First-principles data

Formula  Symmetry  System  experimental value  Method  Remark  Result
Hf2 O8 Ta1 Ti1  C2/m  -  -  vdW-DF2  -  maximum site-projected spin moment 0.838 μ_B
MnAl6Si2  P-62m  -  -  DFT-HSE06  -  bulk elastic modulus 107 GPa
Ca1 Co2 Ga2  I4/mmm  -  -  HISS+SOC  doubtful: it relaxed to a cell whose proportions differ from the given one's by over 8%  mean atomic volume 16.4 Å3/atom
AmAs  R-3m  -  -  DFT-PBEsol  not the ground state  elastic stiffness coefficient c44 67.68 GPa; max. Γ phonon freq. (computed cell) 163.7 cm^-1; maximum site-projected spin moment 5.958 μ_B; Poisson's ratio from the Hill-averaged bulk and shear moduli 0.248; polycrystalline longitudinal elastic wave velocity v_l 3.394 km s⁻¹; transverse elastic wave velocity in the polycrystal 1.966 km s⁻¹
CaPtGe2  R-3m  -  -  MACE-MPA-0 (machine-learned potential)  without LO-TO splitting  highest-frequency Γ mode without LO–TO splitting 175 cm^-1
A15 V3Al  -  -  -  DFT-r2SCAN  -  mean atomic volume 13.7 Å3/atom
Tl4IrS4  C2/m  -  -  DFT-PBEsol  -  DOS within ~0.2 eV of E_F 0.463 states/eV per atom; arithmetic mean of the Voigt and Reuss shear moduli 9.91 GPa; VRH Young's modulus 27.89 GPa; Poisson's ratio from the Hill-averaged bulk and shear moduli 0.408; polycrystalline longitudinal elastic wave velocity v_l 2.599 km s⁻¹; transverse elastic wave velocity in the polycrystal 1.024 km s⁻¹
Br6 Ca1 Si1  R-3  -  -  PET-MAD-S 1.6 (machine-learned potential)  -  softest optical mode frequency at q = 0 (negative if unstable) 66.73 cm^-1
CsH (cesium hydride)  Pm-3m  (111) biaxial strain, ε_∥ = +3%, ε_⊥ = 0  CsH (Fm-3m): band gap = 4.4 eV (at zero pressure)  DFT-HSE06  -  calculated VBM–CBM gap 3.58 eV
chalcopyrite AgGaS2  I-42d  +2.4% biaxial strain in the (100) plane  -  DFT-PBEsol  -  CBM effective mass 0.13 mₑ
LiNbO3-type magnesium titanate  R3c  -1% (0001) biaxial strain  -  r²SCAN+rVV10  -  harmonic average of the effective mass of holes over crystal directions 1.825 mₑ; ΔE vs. the undeformed cell 2.564 meV per atom; mean biaxial stress (tension positive) -4.103 GPa
Cl1 O4 Sb2 Y1  P4/mmm  -  -  DFT-r2SCAN  -  softest optical mode frequency at q = 0 (negative if unstable) 69.42 cm^-1
Mg4 S1 Se2 Te1  C222  C222 configuration  -  DFT-PBEsol  -  harmonic average of the effective mass of holes over crystal directions 1.292 mₑ; relative energy vs. P-4m2 ordering -3.623 meV per atom
GeP (germanium phosphide)  P-3m1  -  -  r²SCAN+D3(BJ)  doubtful: it relaxed to a cell whose proportions differ from the given one's by over 8%  bulk elastic modulus 37 GPa
Al5PSb4  I-4  at 1.5 GPa  -  DFT-HSE06  -  calculated VBM–CBM gap 1.74 eV
Ge4 Hf1 Ni2 Ti1  P4mm  -  -  HISS  -  softest optical mode frequency at q = 0 (negative if unstable) 91.00 cm^-1